[r²SCAN] Al4TbLa [F-43m] (remark: 4f levels left out): computed electronic band gap = 0.00 eV